Simulation summary

Within HSE12, LiTi2C [R3m] (remark: without LO-TO splitting) is found to have a highest zone-center phonon of 656 cm-1.

Within r²SCAN, Au3InSnBi [R3] (remark: without LO-TO splitting) is found to have a highest zone-center phonon of 147 cm-1.